r²SCAN predicts that Ir₄Pt₃PdNi₈O₃₂ (No. 3) has a bulk modulus K of 187 GPa.

r²SCAN predicts that AgIrPr₂ (No. 11) has a bulk modulus K of 74 GPa.

r²SCAN gives ErMgPd (P-62m) a bulk modulus K of 80 GPa.

r²SCAN gives NiMoP₈ (No. 163) a bulk modulus K of 146 GPa.

r²SCAN+rVV10 predicts that Ru₇Ta₄CsGe₂As₄ (No. 119) has a bulk modulus K of 99 GPa.

r²SCAN predicts that MgAl6GeP8 (Pm) has a bulk modulus K of 85 GPa.

r²SCAN+rVV10 predicts that KMoO3 (Pm-3m) has a bulk modulus K of 214 GPa.

r²SCAN+rVV10 gives MnBiSbSeS₃ (No. 36) a bulk modulus K of 33 GPa.

r²SCAN gives RuMn₅N₂ (No. 65) a bulk modulus K of 140 GPa.

r²SCAN gives HfZnAlGe (Pmmm) a bulk modulus K of 111 GPa.

r²SCAN gives Ag₁₁ScRuO₁₆P₃ (No. 1) a bulk modulus K of 61 GPa.

r²SCAN predicts that Zn7Ge(SH)8Cl8 (P1) has a bulk modulus K of 11 GPa.

r²SCAN predicts that TiHf₆ScN₁₀ (No. 2) has a bulk modulus K of 198 GPa.

r²SCAN+rVV10 gives GaIn₅Pt₃Rb (No. 59) a bulk modulus K of 43 GPa.

r²SCAN+rVV10 predicts that GaBH4 (F-43m) has a bulk modulus K of 21 GPa.

r²SCAN predicts that Hf₅NaS₈ (No. 10) has a bulk modulus K of 56 GPa.

r²SCAN gives Zn₂Au₄Sr (No. 139) a bulk modulus K of 97 GPa.

r²SCAN gives Mo₃Li₂Te₄ (No. 2) a bulk modulus K of 42 GPa.

r²SCAN gives K₂Br (No. 194) a bulk modulus K of 7 GPa.

r²SCAN predicts that Hf3Nb2Sb3 (I4cm) has a bulk modulus K of 127 GPa.

r²SCAN gives Pt₂MnCr (No. 123) a bulk modulus K of 189 GPa.

r²SCAN+rVV10 predicts that Li8Cd4InSn2SbTe16 (P-4m2) has a bulk modulus K of 28 GPa.

r²SCAN predicts that Pb₃In₂ThNaK (No. 25) has a bulk modulus K of 36 GPa.

r²SCAN predicts that Pt₈Ba₂Rb (No. 8) has a bulk modulus K of 122 GPa.